Calculated properties

Q: What does DFT (r2SCAN) give for HfGa₁₂ (Fm-3m, #225)?
A: The ⟨dNN⟩ is 2.459 Å, the unit-cell edge length a is 10.47 Å and the avg. NN distance at the Ga site (5 neighbors) is 2.494 Å.

Q: What does hybrid DFT (HSE06) give for PbTe (P6₃/mmc, #194) (uniaxially strained by +2% along [0001], zero transverse strain)?
A: The ⟨dNN⟩ is 3.303 Å, the smallest first-neighbour distance of tellurium is 3.303 Å and the maximum first-shell bond length around tellurium is 3.303 Å.

Q: What does DFT (r2SCAN) give for La₄ZnCdAs₈ (I-42m, #121) (uniaxially strained by +1.5% along [100], zero transverse strain)?
A: The ⟨dNN⟩ is 2.785 Å, the smallest first-neighbour distance of lanthanum is 3.033 Å and the maximum first-shell bond length around lanthanum is 3.480 Å.

Q: What does DFT (r2SCAN) give for La₄RhAg₂In (R-3m, #166) (under biaxial strain of +3% in the (0001) plane, other dimensions fixed)?
A: The ⟨dNN⟩ is 3.131 Å, the smallest first-neighbour distance of silver is 3.222 Å and the maximum first-shell bond length around silver is 4.070 Å.

Task: estimate the hybrid DFT (HSE06) result for akimotoite (MgSiO₃) (uniaxially strained by -4.5% along [1-100], zero transverse strain).
Answer: ⟨dNN⟩ 1.777 Å, smallest first-neighbour distance of magnesium 1.939 Å and maximum first-shell bond length around magnesium 2.157 Å

Task: estimate the DFT-PBEsol result for Li3VO4 (C2/m) (on the lattice of Li3NbO4).
Answer: ⟨dNN⟩ 1.945 Å and avg. NN distance at the V site (6 neighbors) 1.924 Å

Task: estimate the DFT-PBEsol result for FeCoPd4Ni10 (C2/m) (+1% uniaxial strain along [010], other dimensions held).
Answer: ⟨dNN⟩ 2.465 Å, smallest first-neighbour distance of nickel 2.435 Å and maximum first-shell bond length around nickel 2.634 Å

Q: What does DFT (r2SCAN) give for CdBi₂O₆ (C2, #5) (using the ZnBi₂O₆ cell parameters)?
A: The ⟨dNN⟩ is 2.064 Å and the avg. NN distance at the Cd site (4 neighbors) is 2.156 Å.

Q: What does rev-vdW-DF2 give for alpha-N (Pa-3) (+2.25% shear strain between [001] and [110])?
A: The ⟨dNN⟩ is 1.111 Å, the smallest first-neighbour distance of nitrogen is 1.111 Å and the maximum first-shell bond length around nitrogen is 1.111 Å.

Task: estimate the DFT (r2SCAN) result for Zr₃Nb₃Ir₂ (Pmm2, #25) (strained +1.12% in shear between [100] and [001]).
Answer: ⟨dNN⟩ 2.680 Å, smallest first-neighbour distance of niobium 2.594 Å and maximum first-shell bond length around niobium 3.242 Å

Task: estimate the DFT-PBEsol result for VMnIrNi (Pmmm, #47) (using the VMnIrRh cell parameters) (remark: doubtful).
Answer: ⟨dNN⟩ 2.614 Å and avg. NN distance at the Ni site (12 neighbors) 2.635 Å

Task: estimate the DFT (r2SCAN) result for Nb₆Cu₇ (R-3m, #166) (using the Nb₆Pt₇ cell parameters).
Answer: ⟨dNN⟩ 2.655 Å and mean first-shell distance at the Cu site 2.795 Å

Q: What does DFT (r2SCAN) give for Ca₂MnO₄ (I4/mmm, #139) (using the Ca₂TaO₄ cell parameters)?
A: The ⟨dNN⟩ is 2.061 Å and the avg. NN distance at the Mn site (6 neighbors) is 1.961 Å.

Task: estimate the DFT (r2SCAN) result for PdHg₆ (R-3m, #166) (using the PdAu₆ cell parameters).
Answer: ⟨dNN⟩ 2.755 Å and mean first-shell distance at the Hg site 2.915 Å

Task: estimate the DFT (r2SCAN) result for Ag₅Tl₃ (C2/m, #12) (using the Ag₅Al₃ cell parameters).
Answer: ⟨dNN⟩ 2.751 Å and avg. NN distance at the Tl site (12 neighbors) 2.890 Å

Q: What does hybrid DFT (HSE06) give for Y₂C₃N₆ (C2/m, #12) (uniaxially strained by +2% along [010], zero transverse strain)?
A: The ⟨dNN⟩ is 1.423 Å, the smallest first-neighbour distance of yttrium is 2.341 Å and the maximum first-shell bond length around yttrium is 2.506 Å.